First-principles data

At the r²SCAN level, Hg4Mg3Se2Te5 in R3m shows a lattice constant a of 4.536 Å, a lattice constant c of 77.30 Å, a density of 6.045 g/cm³ and a mean distance to the nearest neighbour of 2.738 Å.
At the HSE06 level, ordered In2.5Ga0.5P2Bi in P3m1, trigonal (remark: doubtful: it includes the strain energy of another functional's geometry) shows a formation energy of -0.15 eV per atom.
At the r²SCAN level, AlBiCu2OSe3 in P1, triclinic shows a lowest optical phonon at the zone centre (negative if imaginary) of 48.20 cm⁻¹.
At the HSE06 level, Nb2Pt3 in Immm shows a density of states within about 0.2 eV of the Fermi level of 0.454 states/eV per atom, a shear modulus (Hill average) of 115.7 GPa, a Young's modulus (Hill average) of 302.1 GPa, a Poisson's ratio (Hill average) of 0.306, a longitudinal speed of sound in a polycrystal of 5.063 km/s and a transverse speed of sound in a polycrystal of 2.678 km/s.